| Compound | Case | Method | Remark | log10 kf(200 °C) in s⁻¹ | log10 kf(300 °C) in s⁻¹ | log10 kf(400 °C) in s⁻¹ |
|---|---|---|---|---|---|---|
| reaction MoO(PhEt)* → MoO* + PhEt* on Mo(110) | PhEt: ethylbenzene | harmonic transition-state theory on r2SCAN+rVV10//rev-vdW-DF2 | the same calculation in rev-vdW-DF2 missed its lab check on barriers; an adsorbate's ring lies on the surface, and has nearly left its metal; the saddle has no imaginary mode on a rigid slab | 5.1 | 6.5 | 7.4 |